Computed values

[r2SCAN] LaYV₂O₈ in I4̄m2, No. 119 (remark: signs depend on the cell's orientation): 13 component of the linear electro-optic tensor r = 0.74 pm/V, 51 component of the linear electro-optic tensor r = 0.39 pm/V
[r2SCAN] Pb5Zr4TiO15 in Cm (remark: signs depend on the cell's orientation): 11 component of the linear electro-optic tensor r = 9.91 pm/V, 53 component of the linear electro-optic tensor r = 7.04 pm/V, 33 component of the linear electro-optic tensor r = -6.88 pm/V, 42 component of the linear electro-optic tensor r = -5.28 pm/V, 23 component of the linear electro-optic tensor r = -4.99 pm/V, 31 component of the linear electro-optic tensor r = 3.55 pm/V
[r2SCAN] LiNdTi₂O₆ in Pmc2₁, No. 26 (remark: signs depend on the cell's orientation): 33 component of the linear electro-optic tensor r = -18.9 pm/V, 51 component of the linear electro-optic tensor r = -13.9 pm/V, 13 component of the linear electro-optic tensor r = -8.13 pm/V, 23 component of the linear electro-optic tensor r = -6.04 pm/V, 42 component of the linear electro-optic tensor r = -5.79 pm/V
[r2SCAN] RuSi₄P₄ in P1, No. 1 (remark: signs depend on the cell's orientation): 22 component of the linear electro-optic tensor r = 0.61 pm/V, 11 component of the linear electro-optic tensor r = 0.49 pm/V, 32 component of the linear electro-optic tensor r = 0.36 pm/V, 12 component of the linear electro-optic tensor r = 0.31 pm/V, 33 component of the linear electro-optic tensor r = 0.25 pm/V, 23 component of the linear electro-optic tensor r = 0.22 pm/V
[r2SCAN] BaMg₂Al₂N₄ in Cm, No. 8 (remark: signs depend on the cell's orientation): 13 component of the linear electro-optic tensor r = 0.48 pm/V, 51 component of the linear electro-optic tensor r = 0.40 pm/V, 23 component of the linear electro-optic tensor r = 0.22 pm/V, 42 component of the linear electro-optic tensor r = 0.11 pm/V
[r2SCAN] BaLaON in Pca2₁, No. 29 (remark: signs depend on the cell's orientation): 33 component of the linear electro-optic tensor r = 8.26 pm/V, 13 component of the linear electro-optic tensor r = -8.05 pm/V, 23 component of the linear electro-optic tensor r = -5.53 pm/V, 51 component of the linear electro-optic tensor r = -4.80 pm/V, 42 component of the linear electro-optic tensor r = -3.08 pm/V
[r2SCAN] Bi₄MgO₈ in P1, No. 1 (remark: signs depend on the cell's orientation): 33 component of the linear electro-optic tensor r = 13.0 pm/V, 11 component of the linear electro-optic tensor r = -8.09 pm/V, 23 component of the linear electro-optic tensor r = 7.08 pm/V, 42 component of the linear electro-optic tensor r = 5.52 pm/V, 22 component of the linear electro-optic tensor r = -3.96 pm/V, 61 component of the linear electro-optic tensor r = -2.82 pm/V
[r2SCAN and r2SCAN+rVV10] In₃AsS₃ in Cm, No. 8 (remark: signs depend on the cell's orientation): 42 component of the linear electro-optic tensor r = 6.71 pm/V, 11 component of the linear electro-optic tensor r = -3.69 pm/V, 23 component of the linear electro-optic tensor r = 2.67 pm/V, 62 component of the linear electro-optic tensor r = -2.00 pm/V, 53 component of the linear electro-optic tensor r = 1.89 pm/V, 51 component of the linear electro-optic tensor r = -1.73 pm/V